DFT results

AlAs (space group F-43m), Frank partial of interstitial type, Burgers vector 1/3⟨111⟩, line along ⟨110⟩, fault plane (111), lowest core structure found, dipole array with cores 19 Å apart by r2SCAN (remark: not checked against measurements; the cell has little or no gap, so it may not be converged) => length of the shortest aluminum-arsenic bond at the Al core 2.38 Å, maximum Al–As bond length at the Al core 2.64 Å, minimum Al-Al bond length at the Al core 2.61 Å, max. Al-Al bond length, Al core 2.70 Å